r²SCAN run on amorphous form of InGaZnO4, O atom (bonded to 1 In, 1 Ga and 2 Zn; 3.36 Å from the defect) at interstitial H (charge +1; as a hydroxyl; nearest metals Ga at 2.4 Å, Ga at 2.5 Å, Zn at 2.7 Å, Ga at 3.0 Å and Ga at 3.1 Å) (remark: not checked against measurements; a learned potential made the glass; without the cell's charged background, about 0.2 eV higher per unit of positive charge; with the core hole its sign may differ) finished: ΔE_B(O 1s, initial state) with respect to the pristine-film O average = 0.48 eV, initial-state chemical shift of the O 1s XPS binding energy from the same atom's defect-free value = 0.45 eV
RPBE run on single Ru adatom on Ru(0001) with 25% of the surface-layer atoms replaced by Sn (remark: the same calculation in r2SCAN+rVV10 missed its lab check on metal adatoms; functionals disagree on its spin; the added element's arrangement is assumed) finished: E_ad, free-atom reference (negative for exothermic adsorption) = -4.338 eV
ωB97M-V//ωB97X-D3(BJ) run on gaseous GaFI, name: fluoroiodogallium finished: Ga 4s character of the orbital vacated on vertical ionization = 37 %, I 5p character of the orbital vacated on vertical ionization = 33 %, Ga 4p character of the orbital vacated on vertical ionization = 16 %, F 2p character of the orbital vacated on vertical ionization = 8 %, fraction of the orbital vacated by vertical ionization not spanned by the occupied free-atom shells = 6 %, √⟨r²⟩ of the orbital emptied upon vertical ionization = 2.1 Å
rev-vdW-DF2 run on TDMAHf on a bare molybdenum (110) surface, molecular adsorption, coverage 0.89 nm⁻² (remark: the same calculation in r2SCAN+rVV10 missed its lab check) finished: binding energy to the surface (negative if bound) = -3.26 eV
r²SCAN+rVV10 run on SiCl4 adsorption on the pristine WC(0001) slab with W termination, molecular adsorption, coverage 1.14 nm⁻² (remark: at best metastable, as a reacted form is lower in r2SCAN+rVV10) finished: minimum Cl-W distance between adsorbate Cl and surface W = 2.74 Å, largest change in Si-Cl bond length on adsorption = 0.024 Å
r²SCAN+rVV10//rev-vdW-DF2 run on Hacac adsorbed on Sc/Si-terminated ScSi(010) (axes c < a < b), Hacac: acetylacetone (enol) (remark: the same calculation in rev-vdW-DF2 missed its lab check; the program warned about an electronic state) finished: ΔE_ads (negative for stable adsorption) = -2.92 eV, E_form (ref. CH4(g), H2O(g), H2(g)) = 3.10 eV
r²SCAN + Boltzmann transport with a constant relaxation time run on YNi2Si2 [I4/mmm, No. 139], r²SCAN geometry (remark: this method missed its lab check on Hall coefficients for a constant mean free path; the mean Hall coefficient's sign depends on the scattering that is assumed) finished: ordinary Hall effect (OHE) coefficient in a weak a-axis magnetic field at 295 K (negative for electrons) = 1.41 ×10⁻¹⁰ m³/C, low-field ordinary Hall coeff. (295 K, B ∥ c, n-type negative) = -1.55 ×10⁻¹⁰ m³/C, directional mean of the ordinary Hall coefficient for ω_cτ ≪ 1 at 295 K (R_H < 0 for electrons) = 0.421 ×10⁻¹⁰ m³/C
r²SCAN+rVV10 run on single V atom on suspended h-BN monolayer with a tetravacancy centred on one N whose 6 edge atoms are each terminated by one H, adatom at its binding site finished: q_Bader(V) = 0.19 e, site-projected moment of V (Hirshfeld scheme) = 4.46 Bohr magnetons, net magnetic moment (spin) = 5 Bohr magnetons, shortest V–N interatomic distance = 2.27 Å
r²SCAN+rVV10 run on a free-standing (001) film of 8 cation layers cut from polar orthorhombic (Pca21) ZrO2, polar axis c, with 1 × (OH⁻ added on the positive face and H⁺ added on the negative face) per 27 Å² cell (remark: not checked against measurements) finished: mean cation–anion bond length in cation layer 1 (numbered from the positively polarized face) = 2.094 Å, mean cation–anion bond length in cation layer 2 (numbered from the positively polarized face) = 2.152 Å, mean cation–anion bond length in cation layer 3 (numbered from the positively polarized face) = 2.150 Å, mean cation–anion bond length in cation layer 4 (numbered from the positively polarized face) = 2.150 Å, mean cation–anion bond length in cation layer 5 (numbered from the positively polarized face) = 2.149 Å, mean cation–anion bond length in cation layer 6 (numbered from the positively polarized face) = 2.149 Å
ωB97X-D3(BJ) run on gaseous BMe2Et, name: ethyldimethylborane finished: zero point energy (ZPE) = 3.882 eV
rev-vdW-DF2 run on Rh(acac)3 adsorbed on Rh(111), acac: acetylacetonate (remark: this method missed its lab check on binding energies) finished: Gibbs free energy change on adsorption (harmonic) at 200 °C and 10 Pa = -0.72 eV, Gibbs free energy change on adsorption (harmonic) at 300 °C and 10 Pa = -0.33 eV, Gibbs free energy change on adsorption (harmonic) at 400 °C and 10 Pa = 0.05 eV
PBE0-D3(BJ)//ωB97X-D3(BJ) run on gas-phase dissociative ionization e⁻ + AuCl(CNMe) → AuCl + CNMe⁺ + 2 e⁻, CNMe: methyl isocyanide (remark: not checked against measurements) finished: thermochemical threshold at 0 K = 14.13 eV
r²SCAN+rVV10 run on hydroxylated (101) surface of α-cristobalite SiO2, 4.9 OH nm⁻², all single silanols, reaction O-Zr(C5H5)(NMe2)2* + O3 → O-Zr(C5H5)(NMe2)(NMeCH2-OOOH)* (oxidant's insertion; following O-H* + ZrCp(NMe2)3 → O-Zr(C5H5)(NMe2)2* + HNMe2; the grafted Zr is bonded to one O of the surface), slab model with a 1.63 nm² lateral cell (remark: not checked against measurements) finished: reaction energy ΔE, separated reactants → product = -2.19 eV, energy change from the separated reactants to the product, at the best site located = -2.65 eV
r²SCAN+rVV10 run on hydroxylated α-Al2O3(1-102) (4.1 terminal OH/nm², 4.1 bridging OH/nm²), band of the Al-O stretch of OH bonded to Al (mixed with the motion of the slab's own bonds; 5 modes per cell), computational cell 1.2 nm² in area (remark: such values missed their lab check in r2SCAN+rVV10) finished: intensity-weighted average harmonic wavenumber = 686 cm⁻¹, harmonic frequency ω of the deuterated analog (D for H) = 679 cm⁻¹
transition-state theory on optB88-vdW//r²SCAN+rVV10 run on pristine W(110), reaction Ru(tmm)(CO)3 → C7H5O3Ru* + H* (by C-H scission; Ru(tmm)(CO)3 = tricarbonyl(trimethylenemethane)ruthenium) at a full inhibitor layer of acetylacetone (enol) (bound by Hacac → C5H7O2* + ½ H2; 2.7 per nm²), 10 Pa gas pressure, 1.48 nm² cell (remark: not checked against measurements; assumes that the H is carried off; from a constrained structure, not a true saddle; the top may be a constrained point on the way into the layer; with estimated vibrations) finished: log10 of the site-normalised net rate (s⁻¹) at 150 °C, parallel reactions not considered = -28.8, log10 of the site-normalised net rate (s⁻¹) at 250 °C, parallel reactions not considered = -24.0, log10 of the site-normalised net rate (s⁻¹) at 350 °C, parallel reactions not considered = -20.8
ωB97M-V//PBE0-D3(BJ) run on gas-phase reaction BiH2(NMe2) → BiH2 + NMe2 (remark: not checked against measurements) finished: bond-breaking enthalpy at 298 K = 160.0 kJ mol⁻¹, ΔG_rxn at 298 K and 1 bar = 110 kJ mol⁻¹, ΔG_rxn at 500 K and 1 bar = 77 kJ mol⁻¹, ΔG_rxn at 700 K and 1 bar = 44 kJ mol⁻¹
r²SCAN+rVV10 on rescaled rev-vdW-DF2 geometries run on atomic nitrogen on Cu(111), N at 2.0 at./nm², strongest binding site (remark: the same calculation in rev-vdW-DF2 missed its lab check on pure metals) finished: adsorption energy of N relative to gas-phase NH3 − 3/2 H2 (negative = exothermic) = 2.28 eV
r²SCAN run on L12 PtCu3, r²SCAN geometry finished: average carrier speed at the Fermi level = 8.30 ×10⁵ m/s
r²SCAN on r²SCAN+rVV10 geometries run on gaseous tantalum pentafluoride (TaF5), F atom (bonded to Ta; F-Ta 1.88 Å; one of 2 alike), in the isolated-molecule limit finished: Bader atomic charge q(F) in the electronic ground state = -0.64 e, q_Bader(F) with the core hole (hole charge included) = 0.07 e
G0W0 from r²SCAN + r²SCAN+rVV10 relaxation energies run on AlSb [F-43m, No. 216], B_{i} (remark: a lower state may be missing; the guest may have taken a host atom's site; spin-orbit coupling matters here, and is left out; a charge may not be stable; not converged with the cell's size; not checked against measurements) finished: (0/+) level relative to the valence band maximum = 0.94 eV
HSE06 on r²SCAN geometries run on amorphous In-Ga-Zn oxide (In:Ga:Zn = 2:1:2), O atom (bonded to 3 In and 1 Zn; 3.04 Å from the defect) at an O vacancy holding one H (charge +1; as H on metal; the missing O was bonded to 2 Ga and 1 Zn; nearest metals Ga at 1.8 Å, Zn at 2.1 Å, Ga at 2.3 Å, Zn at 2.9 Å and In at 3.2 Å) (remark: such values missed their lab check; a learned potential made the glass) finished: ¹⁷O NMR quadrupolar coupling parameter C_Q = 3.45 MHz
HSE06-D3(BJ)//r²SCAN+rVV10 run on Si(100)-(2×1):Cl with one Cl on each dimer atom, etch step (*Si)2GeCl2 + HCl(g) → (*Si)GeCl3 + *SiH (HCl breaking the Ge-Si back bond; once the site has reacted with 1 Cl2; Ge in place of the reacting Si atom), periodic surface cell, 1.18 nm² in area (remark: r2SCAN+rVV10 missed its lab check on barriers; a lower path may exist; includes the strain of a crowded layer) finished: activation energy E_a, referenced to the adsorbed state = 1.72 eV, transition-state energy vs. reactants at infinite separation = 1.44 eV, E_a,rev = 2.10 eV
r²SCAN+rVV10 run on vacuum-separated Hf0.5Zr0.5O2 (010) slab containing 6 cation planes and constructed from the nonpolar orthorhombic structure (space group Pbcn), indexed with a = 4.9 Å, b = 5.7 Å, c = 5.2 Å, alternating Hf/Zr layers, coverage of 2 H2O per 26 Å² surface cell on each side (remark: not checked against measurements) finished: energy of the parent bulk crystal relative to the bulk monoclinic (P21/c) phase = 131.9 meV per cation
RPBE + transition-state theory with r²SCAN vibrations run on single Rh vacancy at the mixed Al/Rh-terminated RhAl(211) surface (CsCl type), unreconstructed (remark: the same calculation in r2SCAN missed its lab check on pure metals' adatoms; this ideal face wouldn't be stable in equilibrium) finished: base-10 logarithm of the defect diffusion coefficient (cm²/s) parallel to [01-1] at 300 °C = -20.7
RPBE on rescaled r²SCAN geometries run on Al [Fm-3m], free-standing 0.76 nm diameter [110] nanowire, 8 atoms per repeat (remark: not checked against measurements) finished: E − E_bulk per atom at 0 K = 0.489 eV/atom, excess energy normalized by the nominal surface area at 0 K = 0.90 J/m^2
LAK ΔSCF on r²SCAN geometries run on monoclinic HfO2(001) between TaN(001) electrodes, mean line of the regular Ta atoms inside the electrode in a stack (remark: one small model of the interface; the stack has a lower, rebuilt form) finished: Ta 4f BE shift vs. TaF5(g) (solid from E_F, gas from E_vac) = -11.87 eV
HISS run on zircon-type HfSiO4, Al_{Si}, total magnetic moment 1 μB for q = 0 and 0 μB for q = -1 (remark: the same atoms are lower as another defect; such values missed their lab check) finished: structural relaxation energy of the q = 0 state from the atomic positions of the q = -1 state = 1.32 eV, dimensionless Huang–Rhys coupling constant S for the defect relaxing in charge state 0 from its charge -1 geometry = 37, ħΩ (charge 0, 0/-1 configuration coordinate) = 30 meV, structural relaxation energy of the q = -1 state from the atomic positions of the q = 0 state = 1.57 eV, dimensionless Huang–Rhys coupling constant S for the defect relaxing in charge state -1 from its charge 0 geometry = 40, ħΩ (charge -1, 0/-1 configuration coordinate) = 34 meV
LAK on r²SCAN geometries run on a-In–Ga–Zn–O with cation ratio In:Ga:Zn = 1:2:1, Ga atom (bonded to 4 O; 3.16 Å from the defect) at an O vacancy holding one H (charge -1; as H on metal; the missing O was bonded to 1 In, 1 Ga and 1 Zn; nearest metals In at 2.0 Å, Zn at 2.1 Å, Ga at 2.6 Å, Ga at 3.2 Å and Zn at 3.5 Å) (remark: such values missed their lab check; a learned potential made the glass; metals trap two of the electrons, and in HSE06 such forms are almost never as stable as charge +1; includes a lasting rearrangement of the glass; the sign means little, as η is near 1) finished: ⁷¹Ga C_Q = -22.1 MHz
scalar-relativistic r²SCAN run on pair of neutral Se and Mo atoms in vacuum, head-on impact, CM-frame energies, lowest electronic state obtained (remark: not checked against measurements) finished: internuclear separation at closest approach for E = 1 eV = 1.807 Å, internuclear separation at closest approach for E = 3 eV = 1.737 Å, internuclear separation at closest approach for E = 10 eV = 1.591 Å, internuclear separation at closest approach for E = 30 eV = 1.390 Å, internuclear separation at closest approach for E = 100 eV = 1.123 Å, internuclear separation at closest approach for E = 300 eV = 0.871 Å
r²SCAN + spin-orbit coupling + Boltzmann transport with a constant mean free path run on LaCu2Ge2 [I4/mmm, No. 139], r²SCAN geometry (remark: the same calculation in r2SCAN missed its lab check) finished: ordinary Hall effect (OHE) coefficient in a weak a-axis magnetic field at 295 K (negative for electrons) = 4.63 ×10⁻¹⁰ m³/C, low-field ordinary Hall coeff. (295 K, B ∥ c, n-type negative) = 1.32 ×10⁻¹⁰ m³/C, directional mean of the ordinary Hall coefficient for ω_cτ ≪ 1 at 295 K (R_H < 0 for electrons) = 3.53 ×10⁻¹⁰ m³/C
CCSD(T)//ωB97X-D3(BJ) run on gaseous ZrCl2Br, name: bromodichlorozirconium (remark: not checked against measurements) finished: adiabatic ionisation energy = 7.82 eV, vertical first electron affinity = 1.40 eV
r²SCAN+rVV10 run on Hf(NMe2)4 adsorbed on Si0.5Ge0.5(100)-(2×1), with one H on each dimer atom, coverage 0.82 per nm², intact (remark: one random arrangement of the alloy) finished: surface deformation energy = 0.01 eV, adsorbate distortion energy = 0.03 eV, interaction energy of the deformed adsorbate and surface = -0.71 eV, ΔE_c,nl on adsorption (nonlocal dispersion term) = -0.54 eV